First-principles data

* BeAg2SnTe2S2 (space group C2): PBEsol+D3(BJ) (remark: doubtful: it includes the strain energy of another functional's geometry) BeAg₂SnS₄–BeAg₂SnTe₄ mixing energy (I4̄ endmembers as reference) 31.40 meV per atom